Calculated properties

formula & functional & effective U [eV] \\
\hline
HfO$_{2}$ at Δμ(O) = −2 eV with an atom missing from a fourfold-coordinated site adjacent to strontium & VASP (PBEsol, Makov-Payne) & 0.552 \\